First-principles data

We ran rev-vdW-DF2 on the reaction Al(N(CH3)3)* → Al* + N(CH3)3* on Rh(111) precovered with 9.9 AlCl per nm² (1.01 nm² cell) (remark: the saddle has no imaginary mode on a rigid slab; the surface itself rearranges; the layer rearranges into a higher form than its reference, and a lower one may exist) and found that its Al-N bond length in the transition state (breaking bond) is 3.09 angstrom and its net QTAIM charge on the adsorbate in the transition state is 1.99 e.
When the reaction Al(N(CH3)2)2(acac)* → Al(N(CH3)2)(acac)* + N(CH3)2* on Al-terminated RuAl(100) (acac: acetylacetonate) is calculated with rev-vdW-DF2 (remark: the program warned about an electronic state), the Al-N bond length in the transition state (breaking bond) is 3.40 angstrom, the absolute value of the transition-state imaginary frequency, frozen slab is 84 cm⁻¹, the net QTAIM charge on the adsorbate in the transition state is -2.04 e and the zero-point energy contribution to the forward activation barrier is -0.03 eV.
We ran rev-vdW-DF2 on the surface reaction Al(N(CH3)2)3(ads) → Al(N(CH3)2)2(ads) + N(CH3)2(ads) on Al3Sc(111) with mixed Al/Sc termination and found that its Al-N bond length in the transition state (breaking bond) is 2.68 angstrom, its absolute value of the transition-state imaginary frequency, frozen slab is 114 cm⁻¹, its net QTAIM charge on the adsorbate in the transition state is -1.16 e and its zero-point energy contribution to the forward activation barrier is -0.04 eV.
We ran rev-vdW-DF2 on the breakdown of the acetylacetonate complex Al(N(CH3)2)2(acac) into Al(N(CH3)2)(acac) and N(CH3)2 (all adsorbed) on the aluminum/iridium-terminated (110) face of IrAl (acac: acetylacetonate) and found that its Al-N bond length in the transition state (breaking bond) is 2.56 angstrom, its absolute value of the transition-state imaginary frequency, frozen slab is 101 cm⁻¹, its net QTAIM charge on the adsorbate in the transition state is -0.79 e and its zero-point energy contribution to the forward activation barrier is -0.07 eV.
When the reaction Al(N(CH3)2)(Cp)* → Al(Cp)* + N(CH3)2* on Al-terminated Al3Ta(110) is calculated with rev-vdW-DF2, the Al-N bond length in the transition state (breaking bond) is 3.23 angstrom, the absolute value of the transition-state imaginary frequency, frozen slab is 97 cm⁻¹, the net QTAIM charge on the adsorbate in the transition state is -0.63 e and the zero-point energy contribution to the forward activation barrier is -0.03 eV.
When the reaction Al(N(CH3)2)(dmap)* → Al(dmap)* + N(CH3)2* on Al/Ni-terminated NiAl(110) (dmap: 1-dimethylamino-2-propoxide) is calculated with rev-vdW-DF2, the Al-N bond length in the transition state (breaking bond) is 3.16 angstrom, the absolute value of the transition-state imaginary frequency, frozen slab is 84 cm⁻¹, the net QTAIM charge on the adsorbate in the transition state is -0.04 e and the zero-point energy contribution to the forward activation barrier is -0.06 eV.
We ran rev-vdW-DF2 on the reaction Al(N(CH3)2)(dmap)* → Al(dmap)* + N(CH3)2* on Al-terminated θ-CuAl2(001) (dmap: 1-dimethylamino-2-propoxide) (remark: the saddle has no imaginary mode on a rigid slab) and found that its Al-N bond length in the transition state (breaking bond) is 3.81 angstrom and its zero-point energy contribution to the forward activation barrier is -0.07 eV.
When amidinate ligand loss from Al(CH3CH(CH2)CH3)2(Me-amd)* to give Al(CH3CH(CH2)CH3)2* and Me-amd* on Al/Co-terminated CoAl(110) (Me-amd: N,N'-dimethylacetamidinate) is calculated with rev-vdW-DF2, the Al-N bond length in the transition state (breaking bond) is 2.71 angstrom, the absolute value of the transition-state imaginary frequency, frozen slab is 47 cm⁻¹, the net QTAIM charge on the adsorbate in the transition state is -0.26 e and the zero-point energy contribution to the forward activation barrier is 0.00 eV.
We ran rev-vdW-DF2 on the reaction Al(N(CH3)2)3I* → Al(N(CH3)2)2I* + N(CH3)2* on Al-terminated γ-TiAl(110) and found that its Al-N bond length in the transition state (breaking bond) is 2.90 angstrom, its absolute value of the transition-state imaginary frequency, frozen slab is 65 cm⁻¹, its net QTAIM charge on the adsorbate in the transition state is -1.61 e and its zero-point energy contribution to the forward activation barrier is -0.07 eV.